First-principles data

Q: What does RPBE give for eta-Fe5Si3 (-2% biaxial strain in the (0001) plane)?
A: The density of states within about 0.4 eV of the Fermi level is 0.820 states/eV per atom, the spin polarisation near the Fermi level is -46.68 % and the largest spin moment on one atom is 1.816 μB.
Measurements on unstrained Fe5Si3 (Mn5Si3 type, P63/mcm) find an ordered moment of 1.05 μB (for Fe, one of two inequivalent Fe sites).

Q: What does r²SCAN give for W4SSe6Te (Cm)?
A: The hole mass (harmonic mean over directions) is 0.884 m_e.

Task: estimate the SevenNet-0 (machine-learned potential) result for AgLuTe2 (I4/mcm).
Answer: volume 25.7 Å³/atom

Q: What does GFN1-xTB (tight binding) give for zinc-blende Sn0.5Ge0.5?
A: The volume is 28.3 Å³/atom.